crystal  symmetry  system  theory  remark  result
orthorhombic AsCu2Mg2P  #74  -  GGA-PBEsol  -  volume 15.5 Å³ per atom
trigonal K6O2Te  #162  on the lattice of K6O2Se  GGA-PBEsol  -  lowest optical phonon at the zone centre (negative if imaginary) -26.87 cm⁻¹
rhombohedral Al5AsSb4  #160  at 6 GPa  GGA-PBEsol  without LO-TO splitting  highest zone-center phonon frequency 388 cm⁻¹
MgHgSn2As3P  P1  +2.25% biaxial strain in the (001) plane, other dimensions held  r²SCAN  -  energy relative to the unstrained cell 10.18 meV/atom; mean in-plane stress, positive in tension 2.518 GPa